[learned potential, on a structure that it relaxed and DFT didn't] (010)-oriented Sr₇LaPt₂ surface (C2, no. 5): H adsorption energy from a machine-learned potential (geometry optimized with that potential, not DFT) = -0.65 eV, O adsorption energy from a machine-learned potential (geometry optimized with that potential, not DFT) = -2.90 eV, ML-potential ΔE_ads(OH) on the ML-relaxed, not DFT-relaxed, structure = -2.41 eV